First-principles data

crystal  space group  case  method  remark  ΔE_sub [eV]
BeGeP2  I-42d  Li substituting for Be, 1 in 8  MACE-MPA-0 (machine-learned potential)  -  0.58
Sr2ZnMoO6  I4/m, tetragonal  vanadium-on-Mo substitution, sublattice concentration 1/4  r²SCAN  -  0.99
Zr3ScN4  Pm-3m, cubic  B(N) (next to 2 Sc and 4 Zr), sublattice concentration 1/16  SevenNet-l3i5 (machine-learned potential)  -  2.36
Ta2VB6  R-3m, rhombohedral  Fe(V), sublattice concentration 1/4  r²SCAN  doubtful  1.78
PtCuAl4  R-3m  Ge substituting for Al (4-fold site), 1 in 16  GGA-PBEsol  -  0.50
MoSSe  P-6m2  Sb substituting for Se, under +2% of biaxial strain in the (0001) plane, 1 in 8  DFT-LDA  doubtful: it includes the strain energy of another functional's geometry  1.99
Ni2In3  P-3m1, trigonal  Pb(In) (11-fold site), sublattice concentration 1/18  PET-OMAD-S (machine-learned potential)  -  0.73
BaSrLiReO6  F-43m, cubic  Mo(Re), sublattice concentration 1/4  r2SCAN+rVV10  doubtful: it includes the strain energy of another functional's geometry  0.20
BaGe  Cmcm, orthorhombic  Cs(Ba), sublattice concentration 1/16  DFT-LDA  -  1.26
InGaSeTe  R3m, rhombohedral  Sb(Se), at a (0001) biaxial strain of -2.4% (ordered structure's axes), site fraction 1/7  PBE+D3(BJ)  doubtful  1.70
TaWSSe3  P3m1, trigonal  Sb(W), sublattice concentration 1/4  r²SCAN  doubtful: it includes the strain energy of another functional's geometry  3.81
CSi3  P-4m2  Al substituting for Si (next to 2 C), 1 in 24  GGA-PBEsol  -  -0.85
SnZnSe2  R3m, rhombohedral  Bi(Se) (next to 3 Sn), sublattice concentration 1/14  r2SCAN+D3(BJ)  doubtful: it includes the strain energy of another functional's geometry  1.13
AlCl3  -  Cd substituting for Al in a sheet, 1 in 8  PET-OMat-S (machine-learned potential)  -  2.77
Sn2PtS4Se2  P3m1, trigonal  As(Se) (next to 3 Pt), sublattice concentration 1/8  GGA-PBE  doubtful: it includes the strain energy of another functional's geometry  0.76
Cd4Mg2S3Se3  P-3m1  I substituting for S (next to 6 Mg), 1 in 9  PBE+D2  doubtful: it includes the strain energy of another functional's geometry  0.55